compound; space group; case; theory; remark; volume [Å³/atom]
WNiCuAl; F-43m; -; r2SCAN meta-GGA; -; 13
KGaC2O6; R-3; -; SevenNet-0 (machine-learned potential); -; 12
ZrNb4VN6; R3; -; GGA-PBEsol; -; 10
W3MoS5Se3; P3m1; -; GFN1-xTB (tight binding); doubtful: it relaxed to a cell whose proportions differ from the given one's by over 8%; 18
HfAuCu4; F-43m; -1% biaxial strain in the (001) plane; HSE06 hybrid DFT; -; 14
ordered Rb2S0.5Se0.5; R-3m; -; PET-OMAD-S (machine-learned potential); -; 40
Na2InScS4; P-3m1; -; r2SCAN meta-GGA; -; 21
VAg; Pmma; -; r2SCAN meta-GGA; -; 15
HfTiMoZn; F-43m; -; r2SCAN+rVV10; -; 17
LiScAlBiO6; R3; -; GGA-PBEsol; -; 11
AgMgBO3; P-1; -; DFT-LDA; -; 11
Sn4PbSi3; R3m; -; optB88-vdW; -; 31
RbKCaSnO4; P2/m; -; optB88-vdW; -; 16
Ta2NbB6; P6/mmm; -; r2SCAN meta-GGA; -; 9
LaYIr2B2N2; P4mm; -; revTPSS; -; 13
Ta4W2Ru3; P-3m1; -; MS0; -; 16